Sc3Ni7P4 in C2/m, #12 / r2SCAN / cell volume per atom 13 Å³ per atom
Hf2TiAuN in P4/mmm, #123 / r2SCAN / cell volume per atom 16 Å³ per atom
Y3CoIn3Si2 in P-62m, #189 / r2SCAN / cell volume per atom 21 Å³ per atom
Ca2Au3Ga4Bi in P-4m2, #115 / r2SCAN / cell volume per atom 22 Å³ per atom
TiCu3Al in Cmcm, #63 / r2SCAN / cell volume per atom 13 Å³ per atom
BaPdZnSi2 in I-4m2, #119 / r2SCAN / cell volume per atom 20 Å³ per atom
Rh2Te2IBr in Cm, #8 / r2SCAN+rVV10 / cell volume per atom 27 Å³ per atom
Pa2S3 in Pnma, #62 / r2SCAN / cell volume per atom 22 Å³ per atom
ScIr2Ga4 in R-3m, #166 / r2SCAN / cell volume per atom 16 Å³ per atom
C13H13N5S in P-1 / r2SCAN+rVV10 / cell volume per atom 10 Å³ per atom
Ca2Pt4Ga3Bi in P-4m2, #115 / r2SCAN / cell volume per atom 20 Å³ per atom
La2RuIn in Amm2, #38 / r2SCAN / cell volume per atom 28 Å³ per atom